formula	method	remark	activation barrier from the separately adsorbed reactants [eV]
reaction RuCp2* + O* → Ru(Cp)* + cyclo[CH(O)CHCHCHCH]* on Ru(10-15)	RPBE//rev-vdW-DF2	only an estimate, as no saddle converged	1.93
the reaction Mo(CH2CHCH2)Cp(CO)2* + O* → Mo(CH2CHCH2)Cp(CO)* + CO2* on Mo(110)	rev-vdW-DF2	this method missed its lab check	1.89